Computed values

surface reaction CHCHCCHCCH(ads) + O(ads) → CHCCHCCHC(ads) + OH(ads) on Rh(100) / rev-vdW-DF2 (remark: this method missed its lab check) / barrier height from the separately adsorbed reactants: 1.18 eV
c-[C(O)CCHCHCHCH]* + O* → c-[C(O)CCCHCHCH]* + OH* on Ir(100) / r2SCAN+rVV10//rev-vdW-DF2 (remark: the same calculation in rev-vdW-DF2 missed its lab check; the barrier may be too low, as DFT didn't follow the whole path) / barrier height from the separately adsorbed reactants: 1.01 eV
Mo(acac)2(ad) + H(ad) → Mo(acac)(ad) + acacH(ad) on the (111) face of molybdenum, Hacac: acetylacetone (enol), acac: acetylacetonate / optB88-vdW//rev-vdW-DF2 (remark: the same calculation in rev-vdW-DF2 missed its lab check; a much lower path may exist; only an estimate, as no saddle converged) / barrier height from the separately adsorbed reactants: 4.12 eV
reaction ZrCp2Cl2* + H* → ZrCp2Cl* + HCl* on Al-terminated D023-ZrAl3(110) / RPBE//rev-vdW-DF2 (remark: the path's real top is probably higher; only an estimate, as no saddle converged) / barrier height from the separately adsorbed reactants: 1.80 eV